At the r²SCAN level, Pd substituting for In in In2S3 (R-3c) (6.25% Pd) shows an a-axis lattice constant of 6.577 angstrom, a length of lattice vector c of 17.64 angstrom, a mean distance between the dopant and its 6 nearest neighbours of 2.499 angstrom and a relative change in volume per atom of -1.280 %.